Computed values

According to DFT (PBEsol), a monoclinic CoNi2Se4(001) slab (C2/m, monoclinic) (15.9 Å thick film) has an electronic density of states near the Fermi level (within about 0.2 eV) of 0.805 states/eV per atom. According to EV93, a neutral native selenium interstitial in triclinic In4Ga4SSe7 (P1, triclinic) (32-atom simulation cell) has a calculated largest gap near E_F of 0.956 eV and a calculated energy of the lowest unoccupied state relative to the highest occupied state of 0.956 eV. According to r2SCAN+SOC, the (11-20) surface of AuSn2Sb (R-3m) (4.2 Å film) has a vacuum work function of 4.64 eV. According to SevenNet-l3i5 (machine-learned potential), a monoclinic SrYAgSe3(001) slab (P2_1/m, monoclinic) (8.9 Å thick film) has an E_surf of 0.36 J/m². According to HSE12, a tetragonal MgCd4O5(001) slab (I4/m, tetragonal) (9.2 Å thick film) (remark: doubtful: it includes the strain energy of another functional's geometry) has an E_surf of 0.67 J/m². At the DFT (r2SCAN) level, orthorhombic Mn2Fe4GeGa (Amm2, orthorhombic) (remark: doubtful: it includes the strain energy of another functional's geometry) shows a mixing energy relative to Mn6GeGa and Fe6GeGa in the Amm2 structure of 31.39 meV atom⁻¹. At the DFT (PBEsol) level, orthorhombic Ni7PdCu4Sn4 (Pmmm, orthorhombic) shows an electronic density of states near the Fermi level (within about 0.4 eV) of 0.555 states/eV per atom, a Hill-averaged shear modulus G_H of 56.00 GPa, a Young's modulus (Voigt–Reuss–Hill average) of 151.4 GPa, a max. Γ phonon freq. (computed cell) of 239.9 cm⁻¹, a mixing energy relative to Pd2CuSn and Ni2CuSn in the Pmmm structure of 11.92 meV atom⁻¹ and a polycrystalline Poisson's ratio ν (Hill average) of 0.351. According to hybrid DFT (HSE06), the (101) surface of Ag4Sn (I4/m) (10.6 Å film) (remark: doubtful) has a vacuum work function of 4.00 eV. According to DFT (PBEsol), a cubic HfIrCuAl(110) slab (F-43m, cubic) (6.6 Å thick film) has an E_surf of 1.86 J/m². According to optB88-vdW, Cu substituting for Mg in MgCd2HgTe4 (Pm) (1 in 4) (remark: doubtful: it includes the strain energy of another functional's geometry) has a substitution energy of 2.19 eV. According to DFT (PBEsol), silver on the nickel site (site 1 of 3) in hexagonal CrNi7 (P-6m2, hexagonal) (sublattice concentration 1/21) has a lattice constant a of 4.956 Å, a lattice constant c of 4.026 Å, a mean distance between the dopant and its 12 nearest neighbours of 2.529 Å and a relative variation of the volume per atom of 2.531 %. At the DFT (r2SCAN) level, a neutral scandium-on-hafnium antisite (site 2 of 3) in rhombohedral Sc3Hf5N8 (R-3m, rhombohedral) (32-atom cell, chemical potentials of the pure elements) (remark: doubtful) shows an E_f of -0.84 eV. According to hybrid DFT (HSE06), tetragonal SmNi2Sb2 (P4/nmm, tetragonal) (remark: not the ground state) has a calculated band gap E_g of 0.00 eV. At the PET-OMAD-S (machine-learned potential) level, a tetragonal Sc3Ir2Cu(110) slab (P4/mmm, tetragonal) (8.9 Å thick film) shows an E_surf of 1.59 J/m². According to vdW-DF, Ni4ZnO5 (Immm) (remark: not the ground state) has a calculated band gap E_g of 0.00 eV. At the PET-OMat-S (machine-learned potential) level, a neutral aluminum vacancy in tetragonal W5MoAl2 (P-4m2, tetragonal) (32-atom cell, chemical potentials of the pure elements) shows an E_f of 3.70 eV. At the DFT (LDA) level, a monoclinic Mo5Ag(100) slab (C2/m, monoclinic) (7.7 Å thick film) (remark: doubtful: it includes the strain energy of another functional's geometry) shows an E_surf of 3.03 J/m². At the hybrid DFT (HSE06) level, a (0001) surface slab of Au3Sb2 (about 8 Å thick, with copper in place of the outermost gold) shows a calculated band gap E_g of 0.00 eV. At the DFT (PBEsol) level, a neutral Pd-on-Zn antisite (13-fold site) in HfPdZn4 (P4/mmm) (24-atom cell) shows an electronic density of states near the Fermi level (within about 0.4 eV) of 0.472 states/eV per atom. According to PBEsol+DMFT, a neutral strontium vacancy (site 2 of 2) in trigonal Sr3Fe2SnO9 (P-3, trigonal) (45-atom simulation cell) has a long-time d-shell moment in the paramagnet (maximum over sites) of 4.125 Bohr magnetons and a maximum equal-time d-shell moment of 4.230 Bohr magnetons. According to PET-OMat-S (machine-learned potential), orthorhombic Cd3Ga (Cmcm, orthorhombic) has a mean atomic volume of 22.4 Å³/atom. At the DFT (PBEsol) level, triclinic K2In2I5Br (P1, triclinic) shows a hole effective mass (harmonic mean over directions) of 0.655 mₑ and a mixing energy relative to KInI3 and KInBr3 in the R3 structure of 3.173 meV atom⁻¹. At the DFT (PBEsol) level, nickel on the copper site in tetragonal ZrCuGe (P4/nmm, tetragonal) (sublattice concentration 1/8) shows a substitution energy of -0.44 eV. According to r2SCAN+D3(BJ)-ATM, a neutral indium-on-scandium antisite (site 2 of 2) in monoclinic Sc2In3GaN6 (Pm, monoclinic) (24-atom cell, chemical potentials of the pure elements) has an E_f of 4.44 eV. According to DFT (r2SCAN), a rhombohedral Au(0001) slab (R-3m, rhombohedral) (14.3 Å thick film) has an electronic density of states near the Fermi level (within about 0.2 eV) of 0.286 states/eV per atom. At the DFT (r2SCAN) level, a tetragonal HfPd4Au4(001) slab (I4/mmm, tetragonal) (7.8 Å thick film) shows an electronic density of states near the Fermi level (within about 0.2 eV) of 0.393 states/eV per atom. At the OFR2 level, an orthorhombic In3AsSb2(010) slab (Cmc2_1, orthorhombic) (9.3 Å thick film) shows an electronic density of states near the Fermi level (within about 0.2 eV) of 0.356 states/eV per atom. According to DFT (r2SCAN), monoclinic Ba2Hf3O8 (C2/m, monoclinic) has a min. internuclear distance of 2.040 Å. At the DFT (r2SCAN) level, nickel on the zinc site (14-fold site) in tetragonal Pd4Zn2GaSn (P4/mmm, tetragonal) (sublattice concentration 1/8) shows an electronic density of states near the Fermi level (within about 0.4 eV) of 0.396 states/eV per atom. According to r2SCAN+rVV10, palladium on the copper site in trigonal CoAuCuSn3 (P-3m1, trigonal) (sublattice concentration 1/6) has a substitution energy of -0.91 eV. According to SevenNet-l3i5 (machine-learned potential), tetragonal Ru5Pt4 (I4/mmm, tetragonal) has a formation energy of 0.01 eV atom⁻¹. At the DFT (r2SCAN) level, monoclinic FrLiAg2S2 (C2/m, monoclinic) shows a calculated band gap E_g of 2.41 eV.